Relaxed structures from a DFT study of Cu on Zn's site at the S core of the 30° Shockley partial in ZnS (F-43m)

They can include metastable forms and reference structures, such as a clean host or a free molecule. Learned potentials proposed many of the starting structures, and made any amorphous part.

The defect in the dipole's cell (CuS288Zn287, charge -1), relaxed in r2SCAN:
576
Lattice="20.4859 -18.6917 0.9476 19.2474 18.6917 -1.1336 0 0 15.2456" pbc="T T T"
Zn 12.662 9.669 -0.46
Zn 25.904 9.769 -0.527
S 12.694 12.036 -0.46
S 25.898 12.073 -0.488
S 21.556 5.834 -0.362
Zn 17.1 6.577 -0.362
Zn 23.732 6.64 -0.422
S 17.102 8.921 -0.397
S 23.715 8.956 -0.441
Zn 19.3 9.709 -0.393
S 19.317 12.044 -0.375
Zn 14.911 12.793 -0.388
Zn 21.522 12.848 -0.404
Zn 21.61 3.508 -0.275
S 21.555 15.174 -0.338
Zn 17.184 15.934 -0.302
S 24.025 -0.402 -0.072
Zn 19.604 0.388 -0.087
Zn 26.151 0.44 -0.103
Zn 12.976 0.344 -0.026
S 22.007 -3.501 0.094
Zn 17.555 -2.723 0.094
Zn 24.198 -2.743 0.117
S 15.39 -3.515 0.17
S 28.75 -3.446 0.221
Zn 28.737 -5.841 0.31
S 13.266 -6.653 0.358
Zn 11.027 -2.717 0.4
Zn 30.99 -2.785 0.54
Zn 8.857 -5.83 0.553
S 8.837 -3.542 0.637
S 35.444 -3.548 0.627
Zn 4.524 -2.697 0.741
S 4.584 -0.375 0.847
S 31.178 -0.403 0.808
S 37.771 -0.415 0.758
Zn 35.608 0.38 0.803
Zn 2.432 0.416 0.914
Zn 9.118 0.388 0.919
S 35.745 2.709 0.983
Zn 4.865 3.499 1.052
Zn 31.47 3.602 1.113
S 9.318 2.702 1.197
S 31.448 5.894 1.182
Zn 7.143 6.574 1.221
Zn 29.254 0.626 1.318
S 29.255 2.87 1.349
S 11.559 5.756 1.411
Zn 27.022 6.692 1.356
S 27.014 8.991 1.368
Zn 24.816 12.878 1.428
Zn 11.525 3.346 1.462
S 24.855 5.858 1.481
Zn 13.748 6.534 1.493
Zn 20.428 6.609 1.542
S 13.778 8.903 1.453
S 20.415 8.939 1.512
Zn 15.98 9.676 1.505
Zn 22.608 9.741 1.47
S 16.01 12.027 1.518
S 22.614 12.063 1.495
Zn 18.22 12.815 1.534
S 16.119 2.709 1.609
S 22.738 2.719 1.639
Zn 18.295 3.486 1.636
Zn 24.885 3.545 1.558
S 18.242 5.823 1.551
S 18.264 15.154 1.598
Zn 20.482 15.963 1.576
S 20.733 -0.399 1.833
S 27.325 -0.386 1.831
Zn 16.305 0.377 1.821
Zn 22.893 0.395 1.817
S 14.165 -0.409 1.885
S 23.081 -15.944 2.027
S 18.688 -3.505 2.007
S 25.357 -3.489 2.042
Zn 20.867 -2.73 1.987
Zn 18.713 -15.175 2.058
S 18.765 -12.844 2.128
S 25.379 -12.833 2.118
Zn 20.981 -12.058 2.099
S 20.988 -9.718 2.121
Zn 23.2 -8.951 2.126
S 16.556 -6.617 2.149
S 23.186 -6.601 2.093
Zn 18.743 -5.832 2.091
Zn 25.392 -5.85 2.13
Zn 27.565 -2.759 2.09
Zn 14.254 -2.721 2.071
Zn 14.414 -12.04 2.211
S 14.393 -9.734 2.25
S 27.619 -9.73 2.198
Zn 16.587 -8.935 2.166
S 29.849 -6.611 2.233
Zn 29.834 -8.997 2.278
Zn 12.159 -5.863 2.271
S 12.124 -3.582 2.265
Zn 9.972 -8.928 2.392
S 9.955 -6.632 2.442
Zn 32.074 -5.894 2.387
S 32.112 -3.524 2.449
Zn 34.355 -2.778 2.535
S 5.585 -3.504 2.634
Zn 7.802 -2.675 2.559
S 7.841 -0.378 2.727
S 34.482 -0.427 2.697
Zn 32.355 0.424 2.736
Zn 38.884 0.393 2.672
S 1.317 -0.392 2.812
Zn 5.714 0.42 2.752
Zn 34.7 3.522 2.898
S 32.482 2.733 3.002
S 5.931 2.752 2.994
Zn 8.224 3.424 3.073
Zn 30.351 6.681 3.103
S 8.216 5.809 3.165
Zn 28.118 3.64 3.267
S 28.144 5.924 3.25
Zn 10.439 6.528 3.293
S 10.454 8.915 3.254
Zn 12.662 9.666 3.349
Zn 25.904 9.77 3.284
S 25.898 12.075 3.323
S 12.77 2.669 3.415
S 14.91 5.804 3.412
S 21.556 5.835 3.45
Zn 17.102 6.577 3.449
Zn 23.732 6.641 3.389
S 17.102 8.922 3.414
S 23.716 8.958 3.37
Zn 19.301 9.709 3.418
S 12.692 12.033 3.351
S 19.318 12.044 3.436
Zn 14.91 12.792 3.423
Zn 21.523 12.848 3.407
S 26.009 2.745 3.469
Zn 14.946 3.452 3.494
Zn 21.61 3.508 3.536
S 21.556 15.176 3.473
Zn 17.183 15.934 3.509
S 19.442 2.716 3.555
S 10.938 -0.543 3.713
S 17.446 -0.399 3.742
S 24.025 -0.402 3.739
Zn 19.605 0.388 3.724
Zn 26.151 0.44 3.708
Zn 12.989 0.339 3.789
Zn 22.005 -15.17 3.93
S 22.007 -3.501 3.905
Zn 17.555 -2.724 3.905
Zn 24.198 -2.743 3.928
S 19.778 -15.964 3.959
S 22.063 -12.829 4.004
Zn 17.687 -12.053 4.04
Zn 24.293 -12.066 4.013
S 24.302 -9.71 4.038
Zn 19.885 -8.943 4.026
S 19.862 -6.61 3.999
S 26.523 -6.591 4.05
Zn 22.059 -5.841 3.991
S 15.39 -3.515 3.98
S 28.75 -3.447 4.033
S 15.48 -12.851 4.107
S 17.683 -9.727 4.067
Zn 26.521 -8.962 4.09
Zn 15.439 -5.828 4.057
Zn 28.736 -5.841 4.12
Zn 13.29 -8.952 4.164
S 13.266 -6.653 4.169
Zn 11.035 -2.726 4.211
S 11.081 -9.712 4.284
Zn 8.857 -5.829 4.364
S 8.839 -3.539 4.448
S 35.443 -3.549 4.438
Zn 30.99 -2.785 4.351
Zn 4.525 -2.699 4.552
S 31.178 -0.403 4.619
S 37.771 -0.415 4.569
Zn 35.607 0.38 4.614
S 4.586 -0.371 4.658
Zn 9.122 0.323 4.743
Zn 2.429 0.412 4.724
S 35.744 2.709 4.795
Zn 4.846 3.513 4.894
Zn 31.47 3.602 4.925
S 9.323 2.68 5.033
S 31.448 5.894 4.994
Zn 29.253 0.626 5.129
Zn 7.127 6.582 5.057
S 29.254 2.87 5.16
S 11.559 5.759 5.226
Zn 27.022 6.692 5.167
S 27.014 8.991 5.179
Zn 24.816 12.877 5.24
Zn 11.567 3.363 5.272
S 24.855 5.858 5.292
Zn 13.757 6.536 5.305
S 13.775 8.902 5.265
S 20.415 8.94 5.323
Zn 15.98 9.676 5.316
Zn 22.608 9.742 5.281
S 16.009 12.026 5.329
S 22.613 12.064 5.306
Zn 18.22 12.815 5.345
S 16.123 2.708 5.423
Zn 18.299 3.487 5.448
Zn 24.885 3.545 5.369
S 18.243 5.823 5.363
Zn 20.429 6.609 5.353
S 18.264 15.154 5.409
Zn 20.482 15.963 5.388
S 22.738 2.719 5.45
S 20.734 -0.398 5.644
S 27.324 -0.386 5.643
Zn 16.31 0.376 5.633
Zn 22.893 0.395 5.628
S 14.17 -0.411 5.701
S 23.083 -15.943 5.836
S 18.687 -3.505 5.818
Zn 20.867 -2.73 5.799
Zn 18.711 -15.175 5.87
S 18.763 -12.843 5.94
S 25.373 -12.828 5.93
Zn 20.977 -12.055 5.911
S 20.986 -9.716 5.933
Zn 23.196 -8.949 5.938
S 23.184 -6.6 5.904
Zn 18.743 -5.832 5.902
Zn 25.39 -5.848 5.943
S 25.356 -3.488 5.854
Zn 27.565 -2.758 5.901
Zn 14.257 -2.724 5.883
Zn 14.414 -12.04 6.023
S 27.619 -9.736 6.007
Zn 16.587 -8.935 5.978
S 16.556 -6.617 5.96
S 29.848 -6.614 6.044
S 14.393 -9.734 6.061
Zn 29.836 -8.996 6.093
Zn 12.16 -5.865 6.083
S 12.126 -3.584 6.078
Zn 9.972 -8.928 6.203
Zn 32.073 -5.895 6.199
S 9.955 -6.631 6.253
S 32.111 -3.526 6.26
Zn 34.354 -2.779 6.346
S 5.582 -3.503 6.446
Zn 7.8 -2.684 6.375
S 7.839 -0.383 6.548
S 34.482 -0.428 6.509
Zn 32.354 0.424 6.548
Zn 38.884 0.392 6.483
S 1.318 -0.391 6.623
Zn 5.71 0.412 6.571
Zn 34.699 3.522 6.71
S 5.928 2.75 6.811
S 32.481 2.733 6.814
Zn 8.206 3.433 6.924
Zn 30.351 6.681 6.915
S 8.216 5.81 6.98
Zn 28.118 3.64 7.078
S 28.144 5.924 7.061
Zn 10.443 6.532 7.116
S 10.453 8.915 7.067
Zn 25.904 9.77 7.096
S 25.898 12.075 7.134
S 12.765 2.668 7.226
S 14.909 5.803 7.225
Zn 23.733 6.641 7.201
S 17.101 8.921 7.225
S 23.716 8.958 7.181
Zn 12.664 9.667 7.163
Zn 19.3 9.709 7.23
S 12.691 12.032 7.163
S 19.317 12.044 7.247
Zn 14.909 12.791 7.234
Zn 21.522 12.848 7.22
S 26.008 2.745 7.28
Zn 14.947 3.451 7.306
Zn 21.611 3.509 7.348
S 21.556 5.835 7.261
Zn 17.103 6.577 7.261
S 21.555 15.175 7.284
Zn 17.183 15.933 7.321
S 19.444 2.716 7.368
S 10.934 -0.542 7.517
Zn 19.606 0.388 7.536
Zn 26.151 0.44 7.52
S 17.448 -0.399 7.555
S 24.024 -0.401 7.551
Zn 12.99 0.331 7.602
Zn 22.005 -15.169 7.746
S 22.006 -3.5 7.717
Zn 17.556 -2.724 7.717
Zn 24.197 -2.742 7.74
S 19.779 -15.964 7.769
S 22.062 -12.829 7.815
Zn 24.286 -12.062 7.835
S 24.301 -9.709 7.849
Zn 19.884 -8.942 7.839
S 19.861 -6.609 7.811
Zn 22.058 -5.841 7.803
S 15.391 -3.516 7.793
S 28.749 -3.448 7.844
S 15.479 -12.851 7.918
Zn 17.686 -12.052 7.852
S 17.682 -9.726 7.879
Zn 26.521 -8.963 7.904
S 26.523 -6.594 7.859
Zn 15.44 -5.829 7.869
Zn 28.736 -5.841 7.933
Zn 13.29 -8.953 7.976
S 13.267 -6.654 7.981
Zn 11.034 -2.727 8.022
S 11.081 -9.713 8.095
Zn 8.858 -5.831 8.176
S 35.442 -3.55 8.249
Zn 30.99 -2.786 8.163
S 8.839 -3.54 8.261
Zn 4.523 -2.699 8.367
S 31.178 -0.404 8.431
S 37.771 -0.416 8.38
Zn 35.607 0.379 8.425
S 4.586 -0.371 8.473
Zn 2.429 0.413 8.539
Zn 9.136 0.319 8.582
S 35.744 2.708 8.605
Zn 4.847 3.512 8.727
Zn 31.47 3.602 8.736
S 9.321 2.679 8.844
S 31.448 5.894 8.805
Zn 29.254 0.625 8.94
Zn 7.128 6.58 8.89
S 29.254 2.87 8.971
S 11.558 5.759 9.041
Zn 27.022 6.692 8.978
S 27.014 8.991 8.99
Zn 11.566 3.363 9.094
S 24.855 5.858 9.103
Zn 13.757 6.536 9.12
S 13.775 8.902 9.077
S 20.414 8.939 9.134
Zn 15.98 9.676 9.128
Zn 22.607 9.741 9.093
S 16.009 12.026 9.14
S 22.613 12.062 9.118
Zn 24.815 12.876 9.052
S 16.121 2.708 9.234
Zn 24.885 3.545 9.181
S 18.242 5.823 9.174
Zn 20.429 6.609 9.165
Zn 18.219 12.815 9.157
S 18.263 15.153 9.22
Zn 20.481 15.963 9.2
S 22.738 2.719 9.262
Zn 18.297 3.486 9.26
Zn 16.309 0.376 9.445
Zn 22.893 0.395 9.44
S 14.169 -0.411 9.512
S 20.734 -0.398 9.457
S 27.324 -0.386 9.454
S 23.084 -15.943 9.648
S 18.688 -3.505 9.631
Zn 20.867 -2.73 9.611
Zn 18.711 -15.175 9.681
S 25.374 -12.828 9.741
Zn 20.977 -12.055 9.725
S 20.986 -9.716 9.744
S 23.185 -6.6 9.715
Zn 18.743 -5.832 9.715
S 25.356 -3.488 9.664
Zn 27.565 -2.759 9.713
Zn 14.256 -2.724 9.695
S 18.763 -12.843 9.75
Zn 14.414 -12.04 9.835
S 27.62 -9.737 9.818
Zn 16.587 -8.935 9.79
Zn 23.196 -8.948 9.752
S 16.556 -6.617 9.772
Zn 25.39 -5.848 9.754
S 14.393 -9.734 9.873
Zn 29.836 -8.996 9.91
S 29.848 -6.614 9.856
Zn 12.16 -5.865 9.894
S 12.126 -3.584 9.889
Zn 9.972 -8.929 10.015
Zn 32.073 -5.895 10.012
S 9.955 -6.633 10.064
S 32.112 -3.526 10.071
Zn 34.354 -2.779 10.158
Zn 7.799 -2.682 10.19
S 5.582 -3.506 10.258
S 34.482 -0.428 10.32
Zn 38.884 0.393 10.295
S 1.317 -0.392 10.434
S 7.838 -0.386 10.365
Zn 5.714 0.419 10.391
Zn 32.354 0.424 10.359
Zn 34.7 3.522 10.521
S 32.482 2.733 10.625
S 5.933 2.751 10.628
Zn 30.351 6.681 10.726
Zn 8.229 3.416 10.781
S 8.217 5.805 10.796
Zn 28.118 3.64 10.89
S 28.144 5.924 10.873
Zn 10.438 6.529 10.938
S 10.453 8.915 10.88
Zn 25.904 9.769 10.907
S 25.898 12.072 10.946
S 12.763 2.67 11.04
S 14.908 5.803 11.037
Zn 23.732 6.64 11.012
S 17.101 8.921 11.037
S 23.715 8.956 10.993
Zn 12.662 9.666 10.978
Zn 19.3 9.709 11.041
S 12.692 12.033 10.974
Zn 14.91 12.792 11.047
Zn 21.522 12.848 11.031
S 26.009 2.745 11.092
Zn 14.941 3.451 11.118
S 21.556 5.834 11.072
Zn 17.101 6.577 11.073
S 19.317 12.043 11.059
S 21.554 15.174 11.095
Zn 17.184 15.934 11.133
S 19.442 2.716 11.179
Zn 21.61 3.508 11.159
S 10.93 -0.545 11.328
Zn 19.605 0.388 11.348
Zn 26.152 0.44 11.331
S 17.446 -0.399 11.367
S 24.025 -0.402 11.362
Zn 12.98 0.335 11.412
S 22.007 -3.501 11.529
Zn 17.555 -2.724 11.529
S 19.777 -15.964 11.579
Zn 22.004 -15.169 11.56
S 22.063 -12.828 11.625
S 19.862 -6.609 11.622
Zn 22.059 -5.841 11.616
S 15.39 -3.515 11.606
Zn 24.198 -2.743 11.552
S 15.48 -12.851 11.73
Zn 17.687 -12.053 11.664
Zn 24.293 -12.066 11.656
S 17.683 -9.727 11.69
S 24.302 -9.71 11.659
Zn 26.522 -8.963 11.719
Zn 19.885 -8.943 11.652
S 26.523 -6.592 11.669
Zn 15.439 -5.828 11.681
Zn 28.737 -5.84 11.745
S 28.75 -3.446 11.655
Zn 13.289 -8.952 11.788
S 13.266 -6.653 11.793
Zn 11.031 -2.725 11.835
S 11.081 -9.713 11.906
Zn 8.857 -5.832 11.988
Zn 30.99 -2.785 11.975
S 8.838 -3.544 12.073
S 35.443 -3.549 12.061
Zn 4.523 -2.696 12.179
S 31.178 -0.403 12.242
S 37.771 -0.416 12.192
Zn 35.608 0.38 12.237
S 4.585 -0.374 12.286
Zn 2.432 0.416 12.349
Zn 9.15 0.363 12.401
S 35.745 2.709 12.417
Zn 31.47 3.602 12.548
Zn 4.861 3.499 12.566
S 31.448 5.894 12.617
S 9.299 2.68 12.689
Zn 7.146 6.569 12.725
Zn 29.254 0.626 12.752
S 29.255 2.87 12.783
Zn 27.022 6.691 12.79
S 27.014 8.99 12.802
Zn 11.509 3.35 12.895
S 11.556 5.756 12.853
S 24.855 5.857 12.915
Zn 13.746 6.533 12.932
S 13.777 8.902 12.888
S 20.414 8.938 12.946
Zn 15.98 9.676 12.94
Zn 22.607 9.74 12.904
S 22.612 12.061 12.929
Zn 24.814 12.875 12.863
S 16.119 2.709 13.045
Zn 24.885 3.545 12.992
S 18.242 5.823 12.985
Zn 20.428 6.608 12.976
S 16.01 12.026 12.952
Zn 18.22 12.815 12.968
S 18.264 15.153 13.032
Zn 20.482 15.964 13.011
S 22.737 2.718 13.074
Zn 18.295 3.486 13.071
S 14.165 -0.409 13.322
S 20.734 -0.399 13.268
S 27.325 -0.386 13.265
Zn 16.305 0.377 13.256
Zn 22.893 0.395 13.251
S 18.688 -3.505 13.442
Zn 20.867 -2.73 13.422
S 23.08 -15.943 13.456
Zn 18.713 -15.175 13.493
Zn 20.98 -12.057 13.537
S 23.186 -6.601 13.527
Zn 18.743 -5.832 13.526
S 25.357 -3.489 13.476
Zn 27.565 -2.759 13.524
Zn 14.254 -2.721 13.507
S 18.764 -12.844 13.562
S 25.381 -12.831 13.553
Zn 14.414 -12.04 13.646
S 20.988 -9.717 13.555
S 27.62 -9.733 13.625
Zn 23.2 -8.95 13.564
Zn 16.587 -8.935 13.601
S 16.556 -6.617 13.584
Zn 25.392 -5.85 13.566
S 14.393 -9.734 13.684
Zn 29.834 -8.997 13.724
S 29.85 -6.611 13.666
Zn 12.158 -5.862 13.707
S 12.123 -3.581 13.702
Zn 9.972 -8.929 13.826
Zn 32.074 -5.894 13.824
S 9.955 -6.633 13.876
S 32.112 -3.524 13.883
Zn 34.355 -2.778 13.969
Zn 7.796 -2.676 13.998
S 5.581 -3.509 14.069
S 34.482 -0.427 14.131
Zn 38.886 0.393 14.106
S 1.317 -0.393 14.246
S 7.829 -0.388 14.166
Zn 32.355 0.424 14.17
Zn 5.712 0.459 14.197
Zn 34.7 3.522 14.332
S 32.482 2.733 14.437
S 5.962 2.754 14.431
Zn 30.351 6.681 14.538
Cu 8.193 3.471 14.554
S 8.219 5.788 14.605
Zn 28.118 3.64 14.701
S 28.144 5.924 14.684
Zn 10.403 6.518 14.737
S 10.459 8.92 14.689
S 12.757 2.673 14.844
S 14.909 5.804 14.847
S 26.008 2.745 14.903
Zn 14.933 3.451 14.927
S 19.442 2.716 14.99
S 10.926 -0.536 15.145
S 17.445 -0.398 15.177
S 19.778 -15.964 15.392
Zn 22.009 -15.173 15.369
S 22.066 -12.831 15.437
S 19.863 -6.61 15.433
Zn 22.06 -5.842 15.426
S 15.48 -12.851 15.541
Zn 17.688 -12.053 15.475
Zn 24.297 -12.069 15.457
S 17.684 -9.727 15.502
S 24.305 -9.711 15.471
Zn 26.528 -8.966 15.525
Zn 19.886 -8.943 15.462
S 26.524 -6.593 15.482
Zn 15.439 -5.828 15.492
Zn 13.29 -8.952 15.599
S 11.081 -9.713 15.718
